| Crystal | Case | Theory | Remark | Result |
|---|---|---|---|---|
| the reaction CH3C(C)CHC(CH3)CO* → CH3C(C)CHCCH3* + CO* on Ru(0001) | - | optB88-vdW//rev-vdW-DF2 | the same calculation in rev-vdW-DF2 missed its lab check | activation barrier from the adsorbed reactant 1.02 eV |
| *HCOO → *CO2 + *H over Mo(110) | - | optB88-vdW//rev-vdW-DF2 | the same calculation in rev-vdW-DF2 missed its lab check | activation barrier from the adsorbed reactant 0.68 eV |
| the reaction acac* → CH3C(O)CHC(CH2)O* + H* on Si-terminated CoSi2(111) | acac: acetylacetonate | optB88-vdW//rev-vdW-DF2 | the same calculation in rev-vdW-DF2 missed its lab check | activation barrier from the adsorbed reactant 0.65 eV |
| the reaction CH2NH2* → CH2NH* + H* on Si/Ti-terminated C54-TiSi2(131) (axes a < b < c) | - | RPBE//rev-vdW-DF2 | - | activation barrier from the adsorbed reactant 1.02 eV |
| formation of SiH2* and Me-amd* from SiH2N(C(CH3)(NCH3))(CH3)* on the Si-terminated (011) facet of IrSi (indexed with b < a < c) | Me-amd: N,N'-dimethylacetamidinate | rev-vdW-DF2 | this method missed its lab check | activation barrier from the adsorbed reactant 0.52 eV |
| the reaction Ir(CH2CHCH2)2(CH2CCH2)* → Ir(CH2CHCH2)2* + CH2CCH2* on Ir(111) | - | optB88-vdW//rev-vdW-DF2 | the same calculation in rev-vdW-DF2 missed its lab check; only an estimate, as no saddle converged; further bonds break past the saddle | activation barrier from the adsorbed reactant 0.05 eV |
| the reaction SiBr2I2* → SiBrI2* + Br* on Si-terminated TaSi2(10-12) | - | rev-vdW-DF2 | this method missed its lab check; the path may rise further; only an estimate, as no saddle converged; further bonds break past the saddle | activation barrier from the adsorbed reactant 0.23 eV; energy of the transition state relative to the gas-phase reactant -0.44 eV |
| reaction N2* → 2 N* on Si-terminated TiSi(210) (axes b < c < a) | - | RPBE//rev-vdW-DF2 | - | activation barrier from the adsorbed reactant 1.37 eV; energy of the transition state relative to the gas-phase reactant 1.08 eV |
| elementary step *Al(Me-amd)I2 → *Al(Me-amd)I + *I on NiAl(110) (Al/Ni-terminated) | Me-amd: N,N'-dimethylacetamidinate | rev-vdW-DF2 | this method missed its lab check; an earlier saddle may be higher; the top lies below the separated reactants or products | activation barrier from the adsorbed reactant -0.03 eV; energy of the transition state relative to the gas-phase reactant -1.79 eV |
| splitting of chemisorbed SiCHCH2 into adsorbed CH2CH and a silicon adatom on Al-terminated θ-CuAl2(001) | - | RPBE//rev-vdW-DF2 | the surface itself rearranges | activation barrier from the adsorbed reactant 0.61 eV |
| decomposition of adsorbed CH2N(CH2)NH2 to adsorbed CH2NCH2 and adsorbed NH2 on the Cu(111) surface | - | r2SCAN+rVV10//rev-vdW-DF2 | the same calculation in rev-vdW-DF2 missed its lab check | activation barrier from the adsorbed reactant 0.90 eV |
| splitting of chemisorbed CCN into adsorbed C2 and a nitrogen adatom on Al-terminated Al3Ta(110) | - | rev-vdW-DF2 | this method missed its lab check | activation barrier from the adsorbed reactant 1.42 eV |
| MoOBr3(ads) → MoOBr2(ads) + Br(ads) on Si-terminated tetragonal MoSi2(112) | - | RPBE//rev-vdW-DF2 | - | activation barrier from the adsorbed reactant 0.32 eV |
| Hf(NH2)Cl3* dissociation to Hf(NH2)Cl2* + Cl* on the HfN(100) surface exposing both Hf and N | - | r2SCAN+rVV10//rev-vdW-DF2 | the same calculation in rev-vdW-DF2 missed its lab check; the program warned about an electronic state | activation barrier from the adsorbed reactant 1.14 eV |
| surface step CCCCC* ⟶ CCCC* + C* on the silicon-terminated (112) facet of tetragonal WSi2 | - | rev-vdW-DF2 | this method missed its lab check; the surface itself rearranges; the saddle has no imaginary mode on a rigid slab | activation barrier from the adsorbed reactant 1.78 eV |
| H loss from adsorbed Mo(NH2)F6 to give Mo(NH)F6* and H* on β-Mo2N(001) with Mo/N termination | - | rev-vdW-DF2 | this method missed its lab check | activation barrier from the adsorbed reactant 1.23 eV |
| the reaction RhO(Me-amd)* → RhO* + Me-amd* on Rh(111) | Me-amd: N,N'-dimethylacetamidinate | RPBE//rev-vdW-DF2 | - | activation barrier from the adsorbed reactant 0.33 eV |
| decomposition of adsorbed CHCH(O)CHCHC to adsorbed CCHCHCHO and adsorbed CH on the W(110) surface | - | optB88-vdW//rev-vdW-DF2 | the same calculation in rev-vdW-DF2 missed its lab check | activation barrier from the adsorbed reactant 0.37 eV |
| the reaction CCCC* → 2 C2* on Ni-terminated δ-Ni2Si(100) (axes b < a < c) | - | r2SCAN+rVV10//rev-vdW-DF2 | the same calculation in rev-vdW-DF2 missed its lab check | activation barrier from the adsorbed reactant 0.88 eV |
| *CH3CH2CH → *CH3CH2C + *H over Pt(111) | - | optB88-vdW//rev-vdW-DF2 | the same calculation in rev-vdW-DF2 missed its lab check; the saddle has no imaginary mode on a rigid slab; the saddle is mainly another motion than the bond's breaking | activation barrier from the adsorbed reactant 0.25 eV |
| SiO* → O* + Si* on Al/Sc-terminated Al3Sc(111) | - | r2SCAN+rVV10//rev-vdW-DF2 | the same calculation in rev-vdW-DF2 missed its lab check | activation barrier from the adsorbed reactant 0.16 eV; energy of the transition state relative to the gas-phase reactant -2.81 eV |
| the reaction Ti(CH3CH(CH2)CH3)F3* → Ti(CH3C(CH2)CH3)F3* + H* on Al-terminated γ-TiAl(110) | - | rev-vdW-DF2 | this method missed its lab check; the barrier may be too low, as DFT didn't follow the whole path | activation barrier from the adsorbed reactant 0.52 eV |
| bond scission in CH2CH* to give CH2* and CH* on the N-terminated ε-TaN(10-11) slab | - | r2SCAN+rVV10//rev-vdW-DF2 | the same calculation in rev-vdW-DF2 missed its lab check | activation barrier from the adsorbed reactant 1.28 eV |
| SiClF3* dissociation to SiClF2* + F* on the NiSi(111) surface exposing both Ni and Si | - | optB88-vdW//rev-vdW-DF2 | the same calculation in rev-vdW-DF2 missed its lab check; the saddle is mainly another motion than the bond's breaking | activation barrier from the adsorbed reactant 0.66 eV; energy of the transition state relative to the gas-phase reactant 0.29 eV |
| decomposition of adsorbed BOC(CH3)(CHC(CH3)(O)) to adsorbed acetylacetonate and adsorbed atomic boron on the (111) surface of nickel | acac: acetylacetonate | r2SCAN+rVV10//rev-vdW-DF2 | the same calculation in rev-vdW-DF2 missed its lab check | activation barrier from the adsorbed reactant 1.66 eV |